Simulation summary

We ran PBEsol on monoclinic Rb4Sb3Br3 in #8 and found that its first-shell ⟨d⟩ at the Rb site is 3.272 Å.

When monoclinic Rb6ClBr5 in #12 is calculated with r2SCAN, the first-shell ⟨d⟩ at the Rb site is 3.736 Å.